First-principles data

crystal	symmetry	case	theory	remark	result	measured
La3Mn2Al3O12	R3, rhombohedral	-	r²SCAN	-	density 6.21 g/cm³; energy above competing phases 58 meV/atom; cohesive energy 6.34 eV/atom	-
ZrTc2Si	Cmcm, orthorhombic	-	r²SCAN	-	energy of formation -0.63 eV per atom	-
CaZnH4	I-42m, tetragonal	-	r²SCAN	-	energy of formation -0.34 eV per atom	-
magnesium diazide	I4_1/amd, tetragonal	-	HSE06	-	theoretical least direct gap 5.74 eV	-
Rb2PtC2	P-3m1, trigonal	-	PBE	-	net moment 0.00 μB per atom	-
silver bismuth diselenide	R-3m, rhombohedral	-	r2SCAN+rVV10	-	energy of formation -0.32 eV per atom	AgBiSe2 (P-3m1): formation enthalpy = -94.1 kJ/mol (298 K, EMF)
I3Br2Cl	Cmcm, orthorhombic	-	r2SCAN+rVV10	-	net moment 0.00 μB per atom	-
K2TiS3	C2/m, monoclinic	-	PBE	-	density 2.54 g/cm³; energy above competing phases 118 meV/atom; cohesive energy 3.97 eV/atom	-
Li2MgH4	Pbam, orthorhombic	-	AFQMC on cohesion (with the RPA's size correction)	-	cohesive energy by AFQMC 2.41 eV per atom; share of the cohesive energy that comes from correlation 26 %	-
CoIr	P4/mmm, tetragonal	-	r²SCAN	-	density 16.51 g/cm³; energy above competing phases 67 meV/atom; cohesive energy 5.86 eV/atom; states at Fermi level 0.96 per eV per atom	-
K2NaGdCl6	I4/m, tetragonal	-	r2SCAN+rVV10	the magnetic order is undecided	net moment 0.70 μB per atom	-
Gd3PbC	Pm-3m, cubic	-	r²SCAN	-	net moment 4.39 μB per atom	-
Li2Mn3O(BO3)2	Cc, monoclinic	-	r²SCAN	-	theoretical least direct gap 2.21 eV	-
baddeleyite titanium(IV) oxide	-	-	LDA	-	energy of formation -3.40 eV per atom	TiO2 (rutile, P42/mnm): formation enthalpy = -942 kJ/mol (298 K)
rubidium tetrachloropalladate(II)	P4/mmm, tetragonal	-	r2SCAN+rVV10	-	bulk modulus 15 GPa	-
YFe2AsN	Cmcm, orthorhombic	-	r²SCAN	-	largest atomic moment 2.39 μB; magnetisation 0.00 T; size of the spin polarisation at Fermi level 0.0 %; lead of parallel spins over the best other order -127.2 meV per magnetic atom	-
Na5InS4	P-42_1c, tetragonal	-	r²SCAN	-	energy of formation -1.17 eV per atom	-
Na2FeO3	Fddd	-	r2SCAN+U	-	density 3.88 g/cm³	-
Ga2O3	Pbcn	-	r²SCAN	-	density 6.63 g/cm³; energy above competing phases 77 meV/atom; cohesive energy 4.85 eV/atom	Ga2O3 (α, R-3c): density = 6.48 g/cm³ (293 K); Ga2O3 (β, monoclinic, C2/m): cohesive energy = 4.9031 eV per atom (0 K)
SrCu4Sn2	I4/mcm, tetragonal	-	r²SCAN	-	energy of formation -0.23 eV per atom	-
Rb2Ni3Te4	Fmmm, orthorhombic	-	PBE	-	net moment 0.00 μB per atom	-
dimolybdenum trioxide	Ia-3, cubic	-	r2SCAN+U	-	volume 12.4 Å³ per atom	-
LaOsSi	Pnma, orthorhombic	spin-unpolarized	r²SCAN	-	volume 19.4 Å³ per atom	-
Sr4Ni11O25	P-1, triclinic	-	r2SCAN+rVV10	-	density 5.14 g/cm³; energy above competing phases 29 meV/atom; cohesive energy 4.80 eV/atom	-